Simulation summary

[hybrid DFT (HSE06)] LaY7O12 (I2_12_12_1), (101) surface, O termination above YO, Y2O2, YO, O and Y, from the bulk band edges: conduction band minimum below the vacuum level = 0.48 eV
[hybrid DFT (HSE06)] Cu2SiSeS2 (Imm2), (010) surface, Cu termination above S, from the bulk band edges: conduction band minimum below the vacuum level = 3.98 eV
[DFT (r2SCAN)] barium hexafluoroiridate(IV) (R-3), (10-10) surface, F termination above half a layer of F and F, from the bulk band edges: conduction band minimum below the vacuum level = 6.21 eV
[hybrid DFT (HSE06)] hexagonal potassium hexafluorogermanate (P6_3mc), (11-20) surface, 2 F termination above K2GeF2, from the bulk band edges: conduction band minimum below the vacuum level = 1.68 eV
[hybrid DFT (HSE06)] alpha-TeO2 (P41212), (001) surface, ending in O over Te, from the bulk band edges: conduction band minimum below the vacuum level = 2.51 eV
[DFT (r2SCAN)] AgZn2InS4 (I-42m), (110) surface, AgInS2 termination above Zn2S2, from the bulk band edges: conduction band minimum below the vacuum level = 4.40 eV
[hybrid DFT (HSE06)] NiSnTeO6 (P-31c), (0001) surface, ending in half a plane of Sn over 3 O, from the bulk band edges: conduction band minimum below the vacuum level = 5.65 eV
[r2SCAN+rVV10] trigonal antimony triiodide, (10-14) surface, half a layer of I termination above SbI2, from the bulk band edges: conduction band minimum below the vacuum level = 3.88 eV
[r2SCAN+U] hexagonal delafossite silver ferrite, (11-20) surface, AgFeO2 termination above AgFeO2, from the bulk band edges: conduction band minimum below the vacuum level = 3.67 eV
[r2SCAN+U] calcite-type manganese carbonate, (01-12) surface, half a layer of CO termination above O, from the bulk band edges: conduction band minimum below the vacuum level = 2.73 eV
[hybrid DFT (HSE06)] fluorite-type mercuric fluoride, (110) surface, half a layer of HgF2 termination above HgF2, from the bulk band edges: conduction band minimum below the vacuum level = 5.85 eV
[r2SCAN+rVV10] NbS2Cl2 (C2/m), (001) surface, S termination above 2 Cl, S and 2 Nb, from the bulk band edges: conduction band minimum below the vacuum level = 4.10 eV